Computed values

Task: estimate the OFR2 result for Ti2SiAs3 in P-4m2.
Answer: density of states within about 0.4 eV of the Fermi level 0.333 states/eV per atom

Q: What does DFT-LDA give for AlAsGa$_{3}$N$_{3}$ in Cm, monoclinic?
A: The density of states within about 0.4 eV of the Fermi level is 0.045 states/eV per atom.

Q: What does r²SCAN give for a Ga-for-Zn substitution (Ga$_{Zn}$) (9-fold site) in PtY$_{2}$Zn$_{5}$ in P2$_{1}$/m, monoclinic (1 in 20)?
A: The density of states within about 0.4 eV of the Fermi level is 0.450 states/eV per atom.

Task: estimate the GGA-PBEsol result for a (100)-oriented slab of GeNi$_{3}$ (about 9 Å thick).
Answer: work function 4.9 eV

Q: What does HSE give for a Co-for-Cu substitution (Co$_{Cu}$) (site 2 of 2) in Cu$_{3}$SiTe$_{4}$ in I$\bar{4}$2m, tetragonal (1 in 12)?
A: The net spin moment of the cell is 2.179 μB and the largest spin moment on one atom is 2.466 μB.

Task: estimate the optB88-vdW result for BiPbRu in Fdd2, orthorhombic.
Answer: theoretical band gap 0.0 eV

Task: estimate the HSE result for neutral interstitial La (La$_{i}$) in In$_{2}$LaPd$_{3}$ in P6$_{3}$/mmc, hexagonal (36-atom cell, from the pure elements) (remark: doubtful: it includes the strain energy of another functional's geometry).
Answer: formation energy 2.1 eV

Task: estimate the PBEsol+DMFT result for Co substituting for Ag in AgInTe2 in I-42d (1 in 8).
Answer: largest lasting moment of a d shell in the paramagnet 1.931 μB and largest instantaneous moment of a d shell 1.994 μB